{"formula": "sp²-bonded a-BN with one extra Ag atom", "case": "total charge +1, sample mean over the set of cells", "xc": "r2SCAN", "remark": "not checked against measurements; the glass is a bond-switching model", "barrier to migrate 10 Å from its lowest site [eV]": 1.57}
{"formula": "bilayer of WSiGeN4 (N-Ge-N-W-N-Si-N from the bottom) on WSiGeN4 (N-Si-N-W-N-Ge-N from the bottom) in AbBcBbA BaAcAaB stacking", "case": "atomic planes listed from the bottom, A/B/C for anions and a/b/c for cations", "xc": "LDA", "remark": "not checked against measurements", "valence band maximum relative to the vacuum above [eV]": -5.050, "conduction band minimum relative to the vacuum above [eV]": -3.543}
{"formula": "polar orthorhombic (Pca21) HfO2 with Se on 3.12% of the anion sites", "case": "stress-free, Hf32O62Se2 cell, single domain, axis 1 the long one and 3 along the polarization as counted from fluorite", "xc": "r2SCAN", "remark": "not checked against measurements", "elastic constant C44 [GPa]": 66, "elastic constant C55 [GPa]": 87, "elastic constant C66 [GPa]": 129}
{"formula": "amorphous mixed oxide of indium, gallium and zinc in the atomic proportions 1:1:2", "case": "In atom (neighbours O at 2.10, 2.11, 2.12, 2.39 and 2.48 Å; nearest metal Ga at 2.92 Å; 2.01 Å from the defect) at an O vacancy with one H 4.0 Å away (charge 0; as H on metal; the missing O was bonded to 2 In and 2 Zn; the metals nearest to the vacant site are Ga at 1.8 Å, In at 2.0 Å, Zn at 2.1 Å, Zn at 2.8 Å and Zn at 3.3 Å)", "xc": "HSE06 on r2SCAN geometries", "remark": "a learned potential made the glass; this form is never the stable one in HSE06", "net s spin on the atom (in its PAW sphere) [electrons]": 0.027, "net p spin on the atom (in its PAW sphere) [electrons]": 0.023, "net d spin on the atom (in its PAW sphere) [electrons]": 0.008}
{"formula": "a free-standing (001) film of 6 cation layers cut from monoclinic (P21/c) ZrO2", "case": "2×1 cell, bare, doped with 1 Ta for Zr and 1 N for O per 54 Å² cell, dopants in the outermost cation layer", "xc": "r2SCAN+rVV10", "remark": "this method missed its lab check", "segregation energy from the film's middle (negative if favorable) [eV per Ta]": -0.657}
{"formula": "(11-20) facet of α-AlF3", "case": "reaction AlI3* → Al vacancy + AlI3(g) at a top Al atom (originally bonded to 5 F), 1.39 nm² surface cell", "xc": "rev-vdW-DF2//r2SCAN+rVV10", "remark": "not checked against measurements; a state may be metastable", "desorption energy of the etch product [eV]": 1.95}
{"formula": "β-Ga2O3", "sg": "C2/m", "case": "Al on Ga's site next to Li on Ga's site, charge 0, spin 1, on the Ga site with 4 O at a mean 1.84 Å and the Ga site with 6 O at a mean 2.00 Å, about C1 symmetry, nucleus: Al with 6 O at 1.88 to 1.99 Å, part of the defect, 3.65 Å from the atom with the most spin", "xc": "HSE06", "remark": "the isotropic part lacks core polarization", "principal ²⁷Al hyperfine value (smallest in size) [MHz]": -8.64, "principal ²⁷Al hyperfine value (middle in size) [MHz]": -10.1, "principal ²⁷Al hyperfine value (largest in size) [MHz]": -10.5}
{"formula": "H-terminated GaN(000-1)", "case": "neutral Y atom on Ga's site, θ_H = 0.75 ML, cell area 1.05 nm²", "xc": "HSE06-D3(BJ)//r2SCAN+rVV10", "remark": "r2SCAN+rVV10 missed its lab check", "segregation energy from the sixth atomic layer to the second atomic layer (negative if favourable) [eV]": -0.14}
{"formula": "hydrolytic cleavage of the silicon–germanium bond of the SiGe model compound SiH3-GeH3 by H3O⁺ in aqueous acid", "case": "3 additional explicit water molecules, 1 M etchant, direct pathway without adduct formation", "xc": "LC-ωPBE-D3(BJ)/SMD//B3LYP-D4", "remark": "this method missed its lab check; probably too high, as the hydronium must stay beside the bond; ωB97M-V's barriers for Ge and SiGe are far above those from measured etch rates", "Gibbs energy barrier at 25 °C (largest rise from the reactants or any minimum reached first) [kJ/mol]": 171.7, "log10 of the Eyring rate per bond in s⁻¹ (25 °C, 1 mol/L of etchant)": -17.3}
{"formula": "a Ge vacancy near the interface of HfO2/SiO2 on Si0.75Ge0.25(001) strained to Si", "case": "4.5 Å into the Si0.75Ge0.25 from interface 4, the lower (001) face of Si0.75Ge0.25 against SiO2, at a site bonded to 1 Ge + 3 Si", "xc": "TASK", "remark": "one site in one model; one charge is only metastable; a nearby site is lower; a lower state of another sort isn't counted; not converged with the cell's size; the same calculation in HSE06 missed its lab check", "transition level above valence band of Si0.75Ge0.25 (+2/+1) [eV]": -0.49, "transition level above valence band of Si0.75Ge0.25 (+1/0) [eV]": -0.04}
{"formula": "amorphous mixed oxide of indium, gallium and zinc in the atomic proportions 2:3:1", "case": "O atom (bonded to 1 In and 2 Ga; to 2 In and 2 Ga without the defect; 2.67 Å from the defect) at interstitial H (charge +1; as a hydroxyl; nearest metals Ga at 2.5 Å, In at 2.6 Å, Zn at 2.7 Å, In at 2.8 Å and Ga at 2.8 Å)", "xc": "r2SCAN", "remark": "such values missed their lab check; a learned potential made the glass", "quadrupole coupling C_Q of ¹⁷O [MHz]": 5.06, "field-gradient asymmetry η": 0.38}
{"formula": "a regular Si-O bond near the interface of HfO2/nitrided SiO2 on Si(001)", "case": "1.4 Å into the amorphous SiO2 from interface 2, the first interface of SiO2 with HfO2, total charge 0, reaction: among the atoms of Si-O + a free H atom, a step that breaks Hf-O and Hf-O and forms Hf-O, Hf-O, Hf-O and O-H", "xc": "r2SCAN", "remark": "one path at one site in one model; may include a change elsewhere in the stack; not checked against measurements", "energy of the initial state relative to the neutral site alone and a free H atom [eV]": -0.10}
{"formula": "HF2⁻-mediated Zr–O bond scission in the ZrO2 model cluster Zr(OH)3-OZr(OH)3 in water", "case": "without additional explicit water molecules, etchant 1 mol L⁻¹, route in which the metal binds the incoming group first", "xc": "LC-ωPBE-D3(BJ)/SMD//B3LYP-D4", "remark": "this method missed its lab check; includes the metal's uptake of water; the metal may hold too few waters; with so few waters the separated reactants lie too high, so the etchant seems too reactive; forms with a further bridge, which can be much lower, were left out", "Gibbs energy of the third intermediate relative to the separated reactants (with the bond whole and a new group other than water on the metal, 25 °C) [kJ/mol]": -94.2, "Gibbs energy of the fourth transition state relative to the separated reactants (Zr-O breaks, 25 °C) [kJ/mol]": -43.1, "Gibbs energy of the product complex relative to the separated reactants (25 °C) [kJ/mol]": -57.8}
{"formula": "dissociation of adsorbed CH3CH(CH2)NH2 into CH2CH(CH2)NH2* and H* on Al-terminated NiAl(100)", "xc": "RPBE//rev-vdW-DF2", "activation barrier from the adsorbed reactant [eV]": 1.66}
{"formula": "decomposition of SiHCH3* into SiCH3* and H* over Ni/Si-terminated NiSi(010) (lattice constants ordered b < a < c)", "xc": "harmonic transition-state theory on RPBE//rev-vdW-DF2", "remark": "no saddle was found on the path", "log10 of the forward rate constant in s⁻¹ (200 °C)": 11.8, "log10 of the forward rate constant in s⁻¹ (300 °C)": 12.1, "log10 of the forward rate constant in s⁻¹ (400 °C)": 12.4, "log10 of the backward rate constant in s⁻¹ (300 °C, per site at unit coverages)": 10.1}
{"formula": "Ir", "sg": "Fm-3m, #225", "case": "(111) cleavage through a layer of substitutional Bi on Ir sites, bismuth sheet concentration 3.91/nm², equivalent to 1 in every 4 primitive planar cells, neutral supercell, split at an interlayer distance of 2.22 Å", "xc": "r2SCAN", "rigid separation energy (rigidly separated, far apart) [J/m²]": 3.762}
{"formula": "Cr at the bcc Mo Σ5 (310)[001] symmetric tilt GB", "case": "solute in its most stable interstitial site, area per solute 0.78 nm²", "xc": "r2SCAN", "remark": "this method missed its lab check", "segregation energy from a substitutional site in bulk Mo (negative if bound) [eV]": 1.00}
{"formula": "Al(CH3)2F adsorbed on Al-terminated D023-ZrAl3(110)", "xc": "r2SCAN+rVV10//rev-vdW-DF2", "remark": "the same calculation in rev-vdW-DF2 missed its lab check; some starts fell apart, so it may be short-lived", "adsorption energy (negative if bound) [eV]": -1.79, "formation energy (against Al(s), CH4(g), HF(g) and H2(g)) [eV]": -1.78}
{"formula": "Ru(0001) (clean)", "case": "band of the wag of CH2 bonded to C and three Ru (one mode per cell) at the reacting site before the step ZnEt* → Zn* + Et* (earlier: ZnEt2 dissociates at its bond to Et), cell area 1.0 nm²", "xc": "r2SCAN+rVV10", "remark": "such values missed their lab check in r2SCAN+rVV10", "harmonic wavenumber [cm-1]": 1384, "harmonic wavenumber with D in place of H [cm-1]": 1045}
{"formula": "non-crystalline In-Zn oxide of metal composition In:Zn = 5:1", "case": "O atom (bonded to 3 In and 1 Zn; 3.89 Å from the defect) at an O vacancy with one H 4.1 Å away (charge +1; as H on metal; the missing O was bonded to 4 In; the metals nearest to the vacant site are In at 2.2 Å, In at 2.3 Å, In at 2.5 Å, In at 2.7 Å and Zn at 2.9 Å)", "xc": "HSE06 on r2SCAN geometries", "remark": "such values missed their lab check; a learned potential made the glass", "quadrupole coupling C_Q of ¹⁷O [MHz]": 1.98}
{"formula": "reaction Co(iPr-dad)2* → Co(CH3CH(CH3)NCHCNCH(CH3)CH3)(iPr-dad)* + H* on Co/Si-terminated CoSi(100) precovered with 3.8 I per nm²", "case": "1.56 nm² cell, iPr-dad: 1,4-diisopropyl-1,4-diazabutadiene", "xc": "RPBE//rev-vdW-DF2", "remark": "the search may have missed a lower arrangement of the layer; the reactant is unbound in this method, so this means little", "activation barrier from the adsorbed reactant [eV]": 1.25}
{"formula": "free-standing (101) slab of polar orthorhombic (Pca21) Hf0.5Zr0.5O2 with 16 cation layers", "case": "polarization along the c axis, alternating Hf/Zr layers, bare surfaces", "xc": "r2SCAN on r2SCAN+rVV10 geometries", "remark": "not checked against measurements; it may have no barrier to the lower form; only metastable", "vacuum level at the polarization's positive face minus that at its negative face [eV]": -4.01}
{"formula": "gas-phase reaction of ZrCl4 with (CH3)2NNH2 to form Zr(CH3N(CH3)NH)Cl3 by proton transfer and HCl elimination", "xc": "PW6B95-D3(BJ)//ωB97X-D3(BJ)", "remark": "the same calculation in ωB97M-V missed its lab check on activation energies", "activation enthalpy at 298 K (from separated reactants, singlet path) [kJ/mol]": 8.9}
{"formula": "cubic Y2O3", "case": "O–O defect pair (O_{i}–O_{i}), charge -2, C1 symmetry, local vibrational mode: the 3rd highest of 4", "xc": "PBEsol at r2SCAN's lattice", "remark": "its lab check passed, but had no case like this; may lie within the host's longitudinal optical band", "harmonic wavenumber [cm-1]": 617}